rev-vdW-DF2 run on elementary step CH3NC* → CH3N* + C* on the Si termination of C49-TiSi2(021) in the a < c < b cell setting finished: r(C···N) of the scissile bond in the transition structure = 1.91 angstrom, magnitude of the TS imaginary frequency with the slab atoms held fixed = 406 cm-1, net Bader charge on the adsorbate in the activated complex = -2.68 e, zero-point energy correction to the forward activation energy = -0.06 eV
rev-vdW-DF2 run on reaction CH2NCH* → CH2N* + CH* on Mo/Si-terminated tetragonal MoSi2(110) finished: r(C···N) of the scissile bond in the transition structure = 2.16 angstrom, magnitude of the TS imaginary frequency with the slab atoms held fixed = 254 cm-1, net Bader charge on the adsorbate in the activated complex = -2.16 e, zero-point energy correction to the forward activation energy = -0.09 eV
rev-vdW-DF2 run on the reaction HCN* → CH* + N* on Ni/Si-terminated NiSi(111) finished: r(C···N) of the scissile bond in the transition structure = 2.26 angstrom, magnitude of the TS imaginary frequency with the slab atoms held fixed = 414 cm-1, net Bader charge on the adsorbate in the activated complex = -2.79 e, zero-point energy correction to the forward activation energy = -0.07 eV